Simulation summary

According to HSE06, a substitutional Si impurity at the N site (Si_N) (site 3 of 6) in Al2In2N3Sb (Pm) (on 1 of 12 sublattice sites) (remark: doubtful: it includes the strain energy of another functional's geometry) has a substitutional energy of 2.94 eV.
At the PBEsol+DMFT level, the (110) surface of MnCu3Al4 (P4/mmm) (4.1 Å film) shows a largest persistent d-electron local moment in the paramagnet of 3.651 Bohr magnetons and a maximum short-time (τ = 0) d-shell moment of 3.763 Bohr magnetons.
According to optPBE-vdW, Bi2HfV3 (Cmcm) (remark: doubtful) has an electronic density of states near the Fermi level (within about 0.4 eV) of 0.696 states/eV per atom, a degree of spin polarisation around E_F of -27.27 % and a maximum site-projected spin moment of 0.747 Bohr magnetons.
According to HSE06, a substitutional Ta impurity at the Sn site (Ta_Sn) in HfPt2Se8Sn (P-1) (on 1 of 4 sublattice sites) has an electronic density of states near the Fermi level (within about 0.4 eV) of 0.123 states/eV per atom.
At the PBEsol level, a (10-10)-oriented slab of TaW6 (t_film ≈ 10 Å, surface ∥ parent {541}_cubic) shows a lattice parameter a of 2.752 Å, a unit cell dimension b of 11.84 Å, a mean distance to the closest neighbouring atom of 2.651 Å and a thickness between the outermost atoms of 9.368 Å.
According to LAK, neutral interstitial Sn (Sn_i) in C5Si4Sn (Cm) (vs. pure elements, 30 atoms/cell) (remark: doubtful: it includes the strain energy of another functional's geometry) has an E_f of 14.41 eV.
At the PBEsol level, a neutral K vacancy defect (Vac_K) in orthorhombic CKNS (vs. pure elements, 32 atoms/cell) shows an E_f of 3.93 eV.
At the r2SCAN level, Mo2NbP4Ta (P3m1) shows an electronic density of states near the Fermi level (within about 0.4 eV) of 0.389 states/eV per atom.
At the PBEsol level, a neutral O vacancy defect (Vac_O) (site 5 of 6) in CuMg2O6Te (P1) (vs. pure elements, 30 atoms/cell) shows an E_f of 3.08 eV.
According to SevenNet-0 (machine-learned potential), Ca3Ga2O6 (I4/mmm) has a formation energy of -2.46 eV atom⁻¹.
At the HSE06 level, the (100) face of Sn2Te5 (C2/m) (11.7-Å-thick slab) shows a computed energy band gap of 1.35 eV.
At the r²SCAN+rVV10 level, AgMnO2 (C2/m) (remark: not the ground state) shows a maximum site-projected spin moment of 3.727 Bohr magnetons.